DFT (PBEsol) gives the Nb-W compound NbW2 (C2/m, #12) (remark: without LO-TO splitting) a highest optical phonon frequency at Γ of 265 cm-1.
DFT (PBEsol) predicts that the Mg-Sc-Pd compound MgSc2Pd3 (P4/mmm, #123) (remark: without LO-TO splitting) has a highest optical phonon frequency at Γ of 284 cm-1.
HSE06 hybrid DFT predicts that epsilon-Ag3Sn (Pmmn) (remark: without LO-TO splitting) has a highest optical phonon frequency at Γ of 155 cm-1.
DFT-LDA predicts that SnGe3O4 (P1, #1) ((001) plane strained biaxially by +2.25%) (remark: without LO-TO splitting) has a highest optical phonon frequency at Γ of 581 cm-1.